Simulation summary

Task: estimate the DFT (PBEsol) result for Zr substituting for Ti (site 3 of 3) in Ti3Ta5C4 (P3m1) (with 11.1% zirconium).
Answer: density of states within about 0.4 eV of the Fermi level 0.622 states/eV per atom

Task: estimate the DFT (PBE) result for the (11-20) face of TaNbC (P3m1) (t_film = 7.8 Å).
Answer: work function 3.50 eV

Task: estimate the PET-OMAD-S (machine-learned potential) result for the (001) face of La2SO6 (C2/c) (t_film = 16.1 Å).
Answer: surface energy 0.49 J/m2

Task: estimate the DFT (PBE) result for a neutral vacancy on the Sb sublattice (site 1 of 6) in Ga5AlSb6 (P3m1) (calculated in a cell of 36 atoms) (remark: doubtful).
Answer: net spin moment of the cell 0.141 μB and largest spin moment on one atom 0.014 μB

Q: What does DFT (r2SCAN) give for the (11-20) face of MgZr (R-3m) (t_film = 7.6 Å)?
A: The mean distance to the nearest neighbour is 2.958 Å, the distance between the film's outermost nuclei is 6.225 Å and the shortest distance between two atoms is 2.803 Å.

Q: What does DFT (PBE) give for the (11-20) face of delta1-molybdenum mononitride (t_film = 8.6 Å)?
A: The surface energy is 1.83 J/m2.

Q: What does DFT (PBEsol) give for Ga5P2As2Sb (Cm)?
A: The shortest distance between two atoms is 2.352 Å.

Task: estimate the DFT (PBE) result for the (0001) face of Sc3Cd (P6_3/mmc) (t_film = 13.0 Å).
Answer: mean distance to the nearest neighbour 3.139 Å, distance between the film's outermost nuclei 10.44 Å and shortest distance between two atoms 3.095 Å

Task: estimate the rSCAN result for a neutral Pb vacancy (next to 4 Se and 2 Te) in Pb2SeTe (P4mm) (32-atom cell, from the pure elements) (remark: doubtful: it includes the strain energy of another functional's geometry).
Answer: defect formation energy 2.45 eV

Q: What does DFT (PBEsol) give for Na3TlTe3 (Pm-3m) (remark: doubtful)?
A: The density of states within about 0.4 eV of the Fermi level is 0.474 states/eV per atom.

Q: What does DFT (PBEsol) give for Fe7Co (Im-3m)?
A: The density of states within about 0.4 eV of the Fermi level is 0.833 states/eV per atom, the spin polarisation near the Fermi level is 18.89 % and the largest spin moment on one atom is 2.352 μB.

Q: What does DFT (r2SCAN) give for B2 PdCu (Pm-3m)?
A: The density of states within about 0.4 eV of the Fermi level is 0.585 states/eV per atom.

Task: estimate the DFT (PBE) result for TaTiO4 (Cmmm).
Answer: lattice constant a 6.674 Å, lattice constant b 6.811 Å, lattice constant c 3.021 Å, density 7.083 g/cm³, mean distance to the nearest neighbour 2.017 Å and shortest distance between two atoms 2.010 Å

Task: estimate the vdW-DF-C09 result for the (11-20) face of δ-tungsten mononitride (P-6m2) (t_film = 10.0 Å).
Answer: work function 4.34 eV
As measured, WN (phase not stated) has a work function of 5 eV (capacitor top electrode material).

Task: estimate the PW91 result for ZrBe5 (R32).
Answer: volume 11.7 Å³/atom

Q: What does PBEsol+D3 give for Sb4Se3TeS2 (Cm)?
A: The energy of formation is -0.30 eV/atom.

Task: estimate the DFT (r2SCAN) result for the (010) face of NiAg2Cu2Al5 (Cm) (t_film = 8.2 Å) (remark: doubtful).
Answer: density of states within about 0.2 eV of the Fermi level 0.308 states/eV per atom

Q: What does WC give for the (010) face of PtPdSi2 (Pmc2_1) (t_film = 18.0 Å)?
A: The density of states within about 0.2 eV of the Fermi level is 0.434 states/eV per atom.

Q: What does DFT (r2SCAN) give for Pb substituting for Sn (site 6 of 6) in AuCu2Sn3 (Cm) (with 16.7% lead)?
A: The density of states within about 0.4 eV of the Fermi level is 0.344 states/eV per atom.

Q: What does PET-MAD-S 1.6 (machine-learned potential) give for the (11-20) surface of MgZrSb2 (R-3m) (8.1 Å film)?
A: The surface energy is 0.80 J/m2.

Task: estimate the SevenNet-0 (machine-learned potential) result for MgCd2ZnS4 (Pm).
Answer: energy of formation -0.86 eV/atom

Q: What does DFT (PBE) give for the (100) face of sodium tetraselenophosphate (Na3PSe4) (P-42_1c) (t_film = 7.4 Å)?
A: The mean distance to the nearest neighbour is 2.496 Å, the distance between the film's outermost nuclei is 7.702 Å and the shortest distance between two atoms is 2.212 Å.

Q: What does PET-MAD-S 1.6 (machine-learned potential) give for the (010) surface of TiNbCN (C2/m) (6.1 Å film)?
A: The surface energy is 3.12 J/m2.

Task: estimate the DFT (PBEsol) result for ZrTiMoSi6 (P2).
Answer: lattice constant a 4.755 Å, lattice constant b 6.573 Å and lattice constant c 4.759 Å